| compound | space group | system | functional | remark | result | measured |
|---|---|---|---|---|---|---|
| SrCaHf3O8 | Cm | - | SOGGA | doubtful | harmonic mean of the directional hole effective masses 2.333 mₑ | - |
| Cs2KMoBrF5 | I4mm | - | HSE06 | doubtful: the cell and its end members may not have kept one structure | mixing energy relative to Cs2KMoBr6 and Cs2KMoF6 in the Fm-3m structure 37.78 meV atom⁻¹ | - |
| L12 AuNi3 | - | - | HISS | - | average volume per atom 12.6 Å^3/atom | - |
| RbVCl6 | #216 | on the lattice of KVCl6 | HSE06 | - | mean distance to the closest neighbouring atom 2.403 Å; mean bond length between the Rb site and its 12 nearest neighbours 3.502 Å | - |
| Sn3TeS3Se2 | #8 | - | r²SCAN-L | - | calculated Eg 0.27 eV | - |
| HfNb | #227 | - | MACE-MPA-0 (machine-learned potential) | - | ΔHf 0.11 eV/atom | - |
| WZrMo2S8 | #187 | - | r²SCAN+D3(BJ) | - | density 5.292 g/cm^3; mean distance to the closest neighbouring atom 2.443 Å; lattice parameter along the a axis 3.261 Å; lattice parameter c 24.66 Å; mean bond length between the Zr site and its 6 nearest neighbours 2.503 Å | - |
| K2AgSbO4 | #82 | -2% biaxial strain in the (001) plane | PBEsol | - | softest optical mode frequency at q = 0 (negative if unstable) -45.55 cm^-1 | - |
| ordered ZrIn0.5Al0.5 | #123 | - | r²SCAN | - | electronic DOS in a window of about ±0.2 eV centered on the Fermi energy 0.662 states/eV per atom; mean Fermi speed 4.240 10⁵ m/s; direction-averaged ωp 4.512 eV; free-carrier plasma energy in the ab plane 5.183 eV; Drude plasma energy ħω_p along the c axis 2.709 eV; directionally averaged resistivity–mean free path product 12.87 10⁻¹⁶ Ω m² | - |
| rock-salt SrS | Fm-3m | -0.8% uniaxial strain along [111] | DD-r²SCANH | - | calculated lowest direct bandgap 4.659 eV | unstrained SrS (NaCl structure, Fm-3m): smallest direct gap = 4.83 eV (2 K, at X) |
| SrLaAg2Bi2 | P-3m1 | - | PBEsol | - | softest optical mode frequency at q = 0 (negative if unstable) 37.47 cm^-1 | - |
| Zr2PtH2 | #139 | - | PBEsol | - | softest optical mode frequency at q = 0 (negative if unstable) 120.2 cm^-1 | - |
| Zn2PtAg | #123 | - | rev-vdW-DF2 | doubtful: it includes the strain energy of another functional's geometry | ΔHf -0.27 eV/atom | - |
| Zn2N | Pnnm | - | PBEsol | - | electronic DOS in a window of about ±0.2 eV centered on the Fermi energy 0.378 states/eV per atom; shear modulus (VRH average) 21.74 GPa; Young's modulus (Voigt–Reuss–Hill average) 61.65 GPa; Poisson's ratio (Voigt–Reuss–Hill average) 0.418; vL (polycrystal) 4.797 km/s; speed of sound (shear waves, polycrystal) 1.804 km/s | - |
| Ti4AlO2S | #187 | - | LDA | - | calculated Eg 0.00 eV | - |
| SrGeF6 | #225 | +2.4% biaxial strain in the (111) plane, other dimensions held | r²SCAN | without LO-TO splitting | top zone-centre optical mode 632 cm^-1 | - |